Calculations on the molybdenum (110) surface with adsorbed SiH₃ (1.12 nm² cell) with r2SCAN+rVV10//rev-vdW-DF2 (remark: at best metastable in rev-vdW-DF2) yield a mean formation energy per adsorbate (3.6 per nm², against SiH4(g) and H2(g)) of -2.46 eV, a mean formation energy per adsorbate (4.5 per nm², against SiH4(g) and H2(g)) of -2.41 eV, a mean formation energy per adsorbate (5.3 per nm², against SiH4(g) and H2(g)) of -2.37 eV, a mean formation energy per adsorbate (6.2 per nm², against SiH4(g) and H2(g)) of -2.21 eV and a mean formation energy per adsorbate (7.1 per nm², against SiH4(g) and H2(g)) of -1.93 eV.
With optB88-vdW//rev-vdW-DF2, we obtain for atomic Cl adlayer on Al-terminated RuAl(100) (1.07 nm² cell) (remark: not checked against measurements) a mean formation energy per adsorbate (0.9 per nm², against Cl2(g)) of -2.88 eV, a mean formation energy per adsorbate (3.7 per nm², against Cl2(g)) of -2.72 eV, a mean formation energy per adsorbate (5.6 per nm², against Cl2(g)) of -2.62 eV, a mean formation energy per adsorbate (7.4 per nm², against Cl2(g)) of -2.55 eV, a mean formation energy per adsorbate (9.3 per nm², against Cl2(g)) of -2.33 eV and a mean formation energy per adsorbate (10.2 per nm², against Cl2(g)) of -2.15 eV.
With optB88-vdW//rev-vdW-DF2, we obtain for Si-terminated NbSi₂(10-12) with an adlayer of SiH (1.53 nm² cell) (remark: not checked against measurements; the surface itself rearranges; at best metastable in rev-vdW-DF2) a mean formation energy per adsorbate (15.0 per nm², against SiH4(g) and H2(g)) of 0.06 eV.
With optB88-vdW//rev-vdW-DF2, we obtain for an adlayer of atomic B on Ni(111) (0.85 nm² cell) (remark: not checked against measurements) a mean formation energy per adsorbate (1.2 per nm², against BH3(g) and H2(g)) of -0.95 eV and a mean formation energy per adsorbate (23.6 per nm², against BH3(g) and H2(g)) of -0.95 eV.
Calculations on an adlayer of NH2 on Al-terminated Al3Ti(110) (1.4 nm² cell) with optB88-vdW//rev-vdW-DF2 (remark: not checked against measurements; the surface itself rearranges; may be far too high, as forms that rebuild the surface were set aside) yield a mean formation energy per adsorbate (12.9 per nm², against NH3(g) and H2(g)) of -0.79 eV and a mean formation energy per adsorbate (15.0 per nm², against NH3(g) and H2(g)) of -0.48 eV.
Calculations on the SiH₃ adlayer on the Mo/Si-terminated (110) surface of tetragonal MoSi₂ (1.25 nm² cell) with r2SCAN+rVV10//rev-vdW-DF2 (remark: not checked against measurements) yield a mean formation energy per adsorbate (0.8 per nm², against SiH4(g) and H2(g)) of -1.04 eV, a mean formation energy per adsorbate (2.4 per nm², against SiH4(g) and H2(g)) of -1.12 eV, a mean formation energy per adsorbate (3.2 per nm², against SiH4(g) and H2(g)) of -1.13 eV, a mean formation energy per adsorbate (4.0 per nm², against SiH4(g) and H2(g)) of -1.13 eV, a mean formation energy per adsorbate (4.8 per nm², against SiH4(g) and H2(g)) of -1.08 eV and a mean formation energy per adsorbate (5.6 per nm², against SiH4(g) and H2(g)) of -1.04 eV.
Calculations on an adlayer of atomic I on Si/Ti-terminated Ti5Si3(0001) (1.44 nm² cell) with optB88-vdW//rev-vdW-DF2 (remark: not checked against measurements; its magnetic state may differ from rev-vdW-DF2's; the program warned about an electronic state) yield a mean formation energy per adsorbate (3.5 per nm², against I2(g)) of -2.28 eV, a mean formation energy per adsorbate (5.6 per nm², against I2(g)) of -1.83 eV and a mean formation energy per adsorbate (6.9 per nm², against I2(g)) of -1.60 eV.
Calculations on Si-terminated Mo₃Si(110) with an adlayer of N(CH₃)₂ (1.35 nm² cell) with r2SCAN+rVV10//rev-vdW-DF2 (remark: not checked against measurements) yield a mean formation energy per adsorbate (5.2 per nm², against CH4(g), NH3(g) and H2(g)) of 1.58 eV and a mean formation energy per adsorbate (5.9 per nm², against CH4(g), NH3(g) and H2(g)) of 1.75 eV.
Calculations on atomic nitrogen on Ni-terminated delta-Ni₂Si(100) (axes b < a < c) (1.05 nm² cell) with rev-vdW-DF2 (remark: not checked against measurements) yield a mean formation energy per adsorbate (1.0 per nm², against N2(g)) of 0.07 eV and a mean formation energy per adsorbate (3.8 per nm², against N2(g)) of 0.18 eV.
Calculations on an adlayer of SiCl on Rh(111) (1.01 nm² cell) with r2SCAN+rVV10//rev-vdW-DF2 (remark: the slab's lower magnetic state isn't used) yield a mean formation energy per adsorbate (1.0 per nm², against SiH4(g), HCl(g) and H2(g)) of -3.07 eV, a mean formation energy per adsorbate (3.0 per nm², against SiH4(g), HCl(g) and H2(g)) of -3.12 eV, a mean formation energy per adsorbate (4.0 per nm², against SiH4(g), HCl(g) and H2(g)) of -3.12 eV, a mean formation energy per adsorbate (5.0 per nm², against SiH4(g), HCl(g) and H2(g)) of -3.11 eV, a mean formation energy per adsorbate (6.0 per nm², against SiH4(g), HCl(g) and H2(g)) of -3.11 eV and a mean formation energy per adsorbate (7.0 per nm², against SiH4(g), HCl(g) and H2(g)) of -3.09 eV.
Calculations on atomic C adlayer on N/Ti-terminated TiN(100) (1.07 nm² cell) with RPBE//rev-vdW-DF2 (remark: not checked against measurements; the surface itself rearranges) yield a mean formation energy per adsorbate (5.6 per nm², against CH4(g) and H2(g)) of 3.66 eV, a mean formation energy per adsorbate (9.3 per nm², against CH4(g) and H2(g)) of 3.80 eV and a mean formation energy per adsorbate (11.2 per nm², against CH4(g) and H2(g)) of 3.84 eV.
With optB88-vdW//rev-vdW-DF2, we obtain for NiSi(111) slab with Ni/Si termination and a CHC adsorbate layer (1.16 nm² cell) (remark: not checked against measurements; the surface itself rearranges; lies above a mixture of thinner and denser layers in rev-vdW-DF2) a mean formation energy per adsorbate (7.8 per nm², against CH4(g) and H2(g)) of 3.43 eV.
Calculations on the iridium (111) surface with adsorbed C₂H₅ (1.03 nm² cell) with RPBE//rev-vdW-DF2 yield a mean formation energy per adsorbate (6.8 per nm², against CH4(g) and H2(g)) of 2.11 eV, a mean formation energy per adsorbate (7.8 per nm², against CH4(g) and H2(g)) of 2.38 eV and a mean formation energy per adsorbate (8.7 per nm², against CH4(g) and H2(g)) of 2.72 eV.
Calculations on an EtCp adlayer on Al/Co-terminated CoAl(110) (0.91 nm² cell) with r2SCAN+rVV10//rev-vdW-DF2 (remark: not checked against measurements; the slab's lower magnetic state isn't used) yield a mean formation energy per adsorbate (1.1 per nm², against CH4(g) and H2(g)) of 6.33 eV and a mean formation energy per adsorbate (2.2 per nm², against CH4(g) and H2(g)) of 6.30 eV.
With r2SCAN+rVV10//rev-vdW-DF2, we obtain for a layer of adsorbed N(CH₃)₂ on β-Mo₂N(001) with mixed Mo/N termination (1.08 nm² cell) (remark: not checked against measurements) a mean formation energy per adsorbate (0.9 per nm², against CH4(g), NH3(g) and H2(g)) of 0.91 eV, a mean formation energy per adsorbate (1.9 per nm², against CH4(g), NH3(g) and H2(g)) of 0.91 eV, a mean formation energy per adsorbate (2.8 per nm², against CH4(g), NH3(g) and H2(g)) of 0.94 eV, a mean formation energy per adsorbate (3.7 per nm², against CH4(g), NH3(g) and H2(g)) of 0.93 eV, a mean formation energy per adsorbate (4.6 per nm², against CH4(g), NH3(g) and H2(g)) of 1.04 eV and a mean formation energy per adsorbate (5.6 per nm², against CH4(g), NH3(g) and H2(g)) of 1.19 eV.
Calculations on atomic H adlayer on Si-terminated TaSi₂(10-12) (1.53 nm² cell) with optB88-vdW//rev-vdW-DF2 (remark: not checked against measurements) yield a mean formation energy per adsorbate (0.7 per nm², against H2(g)) of -0.33 eV, a mean formation energy per adsorbate (2.0 per nm², against H2(g)) of -0.32 eV, a mean formation energy per adsorbate (3.9 per nm², against H2(g)) of -0.23 eV, a mean formation energy per adsorbate (7.9 per nm², against H2(g)) of -0.19 eV, a mean formation energy per adsorbate (9.8 per nm², against H2(g)) of -0.19 eV and a mean formation energy per adsorbate (13.8 per nm², against H2(g)) of -0.19 eV.
Calculations on Si adlayer on the Ru(10-15) surface (1.35 nm² cell) with RPBE//rev-vdW-DF2 (remark: the surface itself rearranges; at best metastable in rev-vdW-DF2) yield a mean formation energy per adsorbate (17.7 per nm², against SiH4(g) and H2(g)) of -0.72 eV.
Calculations on a layer of O adatoms on the Si-terminated C49-TiSi₂(021) surface (a < c < b setting) (1.36 nm² cell) with rev-vdW-DF2 (remark: not checked against measurements; the surface itself rearranges; lies above a mixture of thinner and denser layers in rev-vdW-DF2) yield a mean formation energy per adsorbate (9.6 per nm², against O2(g)) of -3.63 eV and a mean formation energy per adsorbate (11.1 per nm², against O2(g)) of -3.62 eV.
With RPBE//rev-vdW-DF2, we obtain for Si-terminated Mo₅Si₃(110) with an adlayer of NH (1.01 nm² cell) (remark: not checked against measurements; the surface itself rearranges) a mean formation energy per adsorbate (11.9 per nm², against NH3(g) and H2(g)) of 0.20 eV, a mean formation energy per adsorbate (13.9 per nm², against NH3(g) and H2(g)) of 0.33 eV and a mean formation energy per adsorbate (16.9 per nm², against NH3(g) and H2(g)) of 0.46 eV.
Calculations on Al-terminated Al₃Ta(110) with an adlayer of (CH₃)₃CN (1.86 nm² cell) with r2SCAN+rVV10//rev-vdW-DF2 (remark: not checked against measurements) yield a mean formation energy per adsorbate (0.5 per nm², against CH4(g), NH3(g) and H2(g)) of 1.91 eV, a mean formation energy per adsorbate (1.1 per nm², against CH4(g), NH3(g) and H2(g)) of 1.88 eV, a mean formation energy per adsorbate (1.6 per nm², against CH4(g), NH3(g) and H2(g)) of 1.96 eV, a mean formation energy per adsorbate (2.2 per nm², against CH4(g), NH3(g) and H2(g)) of 2.00 eV, a mean formation energy per adsorbate (2.7 per nm², against CH4(g), NH3(g) and H2(g)) of 2.05 eV and a mean formation energy per adsorbate (3.2 per nm², against CH4(g), NH3(g) and H2(g)) of 2.22 eV.
With r2SCAN+rVV10//rev-vdW-DF2, we obtain for an overlayer of atomic carbon on the Sc/Si-terminated (010) surface of ScSi (lattice parameters c < a < b) (1.16 nm² cell) (remark: not checked against measurements; the surface itself rearranges; may be far too high, as forms that rebuild the surface were set aside) a mean formation energy per adsorbate (10.3 per nm², against CH4(g) and H2(g)) of 2.19 eV.
With RPBE//rev-vdW-DF2, we obtain for an adlayer of atomic Hf on Hf/N-terminated HfN(100) (1.03 nm² cell) (remark: not checked against measurements; lies above a mixture of thinner and denser layers in rev-vdW-DF2; the program warned about an electronic state) a mean formation energy per adsorbate (1.9 per nm², against Hf(s)) of 1.64 eV, a mean formation energy per adsorbate (3.9 per nm², against Hf(s)) of 1.07 eV, a mean formation energy per adsorbate (5.8 per nm², against Hf(s)) of 0.77 eV, a mean formation energy per adsorbate (6.8 per nm², against Hf(s)) of 0.67 eV, a mean formation energy per adsorbate (7.8 per nm², against Hf(s)) of 0.48 eV and a mean formation energy per adsorbate (8.8 per nm², against Hf(s)) of 0.33 eV.
With RPBE//rev-vdW-DF2, we obtain for a layer of N* adatoms on Si-terminated HfSi(210) (axis convention b < c < a) (1.07 nm² cell) (remark: not checked against measurements; the surface itself rearranges; lies above a mixture of thinner and denser layers in rev-vdW-DF2) a mean formation energy per adsorbate (9.4 per nm², against N2(g)) of -0.65 eV.
Calculations on a layer of CH₃O adsorbed on the silicon-terminated (021) face of ZrSi₂ (indexed with c < a < b) (0.92 nm² cell) with optB88-vdW//rev-vdW-DF2 (remark: not checked against measurements; the surface itself rearranges; at best metastable in rev-vdW-DF2; may be far too high, as forms that rebuild the surface were set aside) yield a mean formation energy per adsorbate (12.0 per nm², against CH4(g), H2O(g) and H2(g)) of 0.34 eV and a mean formation energy per adsorbate (13.1 per nm², against CH4(g), H2O(g) and H2(g)) of 0.53 eV.